hydroxylated anatase TiO₂(001) surface (4.7 terminal OH/nm²), surface Ti atom (bonded to 5 O, and to Cl of the adsorbate; 1.6 Å below the adsorbate-free surface's top heavy atom; one of 3 alike) beside intact adsorbed HfCl4, surface coverage 0.78 nm⁻²
functional: r2SCAN ΔSCF on r2SCAN+rVV10 geometries
remark: its lab check passed, but had no case like this; the real surface's full reconstruction is left out; less sure for a transition metal in a compound
EB(Ti 2p3/2) − EB(substrate Ti 2p3/2): -0.18 eV
ΔBE_initial(Ti 2p3/2) vs. substrate peak: -0.24 eV
final-state relaxation term in BE(Ti 2p3/2) − BE(substrate Ti 2p3/2): 0.06 eV

clean (100) surface of TiN, surface Ti atom (bonded to H and 5 N; 0.1 Å below the adsorbate-free surface's top heavy atom; one of 2 alike) beside intact adsorbed SiH3(NMe2), surface coverage 0.86 nm⁻²
functional: PBEsol ΔSCF on r2SCAN+rVV10 geometries
remark: its lab check passed, but had no case like this
EB(Ti 2p3/2) − EB(substrate Ti 2p3/2): 0.03 eV